{"compound": "α-cristobalite SiO2(101) with a single-silanol surface concentration of 4.9 × 10¹⁴ cm⁻²", "system": "reaction La-O-H* + ZrCl4 → La-O-ZrCl3* + HCl (next cycle's ligand exchange; following O-H* + LaCp3 → O-La(C5H5)2* + CpH and then O-La(C5H5)2* + H2O → O-La(C5H5)(OH)* + CpH and then O-La(C5H5)(OH)* + H2O → O-La(OH)2* + CpH; the grafted La is bonded to two O and two OH of the surface), calculated in a cell of 1.63 square nanometers", "method": "r²SCAN+rVV10", "remark": "the starting surface has a lower form", "zero-point correction to the activation barrier (from the adsorbed state) [eV]": -0.11, "zero-point correction to the transition-state energy (relative to the separated reactants) [eV]": -0.05, "zero-point correction to the adsorption energy before reaction [eV]": 0.06, "zero-point correction to the reaction energy (from the separated reactants to the separated products) [eV]": -0.08}